Simulation summary

Task: estimate the r2SCAN molecular dynamics result for one impact of a neutral 5 eV F atom on reconstructed F-terminated a-SiO2 surface (incident along the normal, on a line that passes 0.56 Å from F 1.4 Å below the top and 0.92 Å from Si 2.3 Å below the top, slab at 0 K, at the moment of the greatest force on the projectile) (remark: one trajectory, not a mean; a learned potential made the glass).
Answer: force on the projectile 11.9 eV/Å, distance from the projectile to the nearest F atom 1.49 Å, depth of the projectile (below the host's highest atom, negative above it) 0.11 Å and kinetic energy of the projectile 1.99 eV

Task: estimate the r2SCAN molecular dynamics result for one impact of a neutral 75 eV Ar atom on fluorinated monoclinic HfO2(-111) at a coverage of 18.3 F nm⁻² (incident along the normal, on a line that passes 1.14 Å from F 1.0 Å above the top and 1.30 Å from Hf 0.5 Å below the top, slab at 0 K, at the moment of the greatest force on the projectile) (remark: one trajectory, not a mean).
Answer: force on the projectile 39.6 eV/Å, distance from the projectile to the nearest Hf atom 1.73 Å, depth of the projectile (below the host's highest atom, negative above it) -0.31 Å and kinetic energy of the projectile 38.13 eV